Calculated properties

* C40H16Br2N8O2 (No. 5): r²SCAN+rVV10 Bader partial charge averaged over C sites 0.24 e, Bader partial charge averaged over H sites 0.17 e, Bader partial charge averaged over O sites -1.22 e, Bader partial charge averaged over N sites -1.23 e, Bader partial charge averaged over Br sites -0.07 e
* SrNi2Al (P63/mmc): DFT-r2SCAN Bader partial charge averaged over Sr sites 1.33 e, Bader partial charge averaged over Ni sites -1.36 e, Bader partial charge averaged over Al sites 1.40 e
* YbAgSn (P-6m2): DFT-r2SCAN Bader partial charge averaged over Yb sites 1.38 e, Bader partial charge averaged over Ag sites -0.67 e, Bader partial charge averaged over Sn sites -0.71 e
* Mg6Ga8Al (No. 148): DFT-r2SCAN Bader partial charge averaged over Mg sites 1.52 e, Bader partial charge averaged over Ga sites -1.05 e, Bader partial charge averaged over Al sites -0.71 e
* NiRhO4 (No. 65): r²SCAN+U Bader partial charge averaged over Ni sites 1.51 e, Bader partial charge averaged over Rh sites 1.86 e, Bader partial charge averaged over O sites -0.84 e
* SrHg3 (P63/mmc): DFT-r2SCAN Bader partial charge averaged over Sr sites 1.43 e, Bader partial charge averaged over Hg sites -0.48 e
* Y5InSn2 (No. 140): DFT-r2SCAN Bader partial charge averaged over Y sites 1.39 e, Bader partial charge averaged over In sites -2.52 e, Bader partial charge averaged over Sn sites -2.08 e
* Mg5Ni6Si (No. 71): DFT-r2SCAN Bader partial charge averaged over Mg sites 1.56 e, Bader partial charge averaged over Ni sites -1.32 e, Bader partial charge averaged over Si sites 0.11 e
* Eu2SnO4 (No. 55): DFT-r2SCAN Bader partial charge averaged over Eu sites 1.57 e, Bader partial charge averaged over Sn sites 2.39 e, Bader partial charge averaged over O sites -1.39 e
* LaPdPt2Ga2 (Cmmm): DFT-r2SCAN Bader partial charge averaged over La sites 1.67 e, Bader partial charge averaged over Pd sites -0.57 e, Bader partial charge averaged over Pt sites -1.03 e, Bader partial charge averaged over Ga sites 0.48 e
* Cs2TlInI4 (No. 10): r²SCAN+rVV10 Bader partial charge averaged over Cs sites 0.80 e, Bader partial charge averaged over Tl sites 0.61 e, Bader partial charge averaged over In sites 0.64 e, Bader partial charge averaged over I sites -0.71 e
* Cs4V2O7 (No. 12): DFT-r2SCAN Bader partial charge averaged over Cs sites 0.87 e, Bader partial charge averaged over V sites 2.21 e, Bader partial charge averaged over O sites -1.13 e